Calculated properties

[rev-vdW-DF2 on r²SCAN+rVV10 geometries] one Pd atom on free-standing monolayer 1H-MoSe2 with two neighbouring empty Se columns (remark: the same calculation in r2SCAN+rVV10 missed its lab check): energy relative to an adatom on the pristine sheet (at its deepest site) = -1.87 eV
[rev-vdW-DF2 on r²SCAN+rVV10 geometries] single Ca atom on freestanding 1H-MoSe2 monolayer with one Se vacancy in the top Se layer (remark: the same calculation in r2SCAN+rVV10 missed its lab check): energy relative to an adatom on the pristine sheet (at its deepest site) = -2.34 eV, energy relative to an adatom on the pristine sheet (at the transition state for passing through) = 3.06 eV
[RPBE on r²SCAN+rVV10 geometries] Ir adatom on a free-standing 1T-PtSe2 monolayer with a nearest-neighbour Se divacancy across the layer, one vacancy in the top and one in the bottom face (remark: the same calculation in r2SCAN+rVV10 missed its lab check; a lower state that displaces an atom of the sheet isn't counted): energy relative to an adatom on the pristine sheet (at its deepest site) = -1.74 eV
[HSE06-D3(BJ) on r²SCAN+rVV10 geometries] one Cl atom + free-standing SV graphene (one C vacancy) (remark: barely checked against measurements): energy relative to an adatom on the pristine sheet (at its deepest site) = -2.28 eV
[rev-vdW-DF2 on r²SCAN+rVV10 geometries] one Br atom on unsupported monolayer graphene containing a six-atom ring vacancy with substitutional N at its 6 edge sites (remark: barely checked against measurements): energy relative to an adatom on the pristine sheet (at its deepest site) = 0.25 eV